When Fe2Pd3Pt4 [C2/m, #12] is calculated with r2SCAN, the magnetisation μ0M is 0.79 T and the spin polarization P at the Fermi energy is -35 %.

We ran r²SCAN+rVV10 on CrRhSe4 [C2/m, #12] and found that its E_f is -0.53 eV per atom.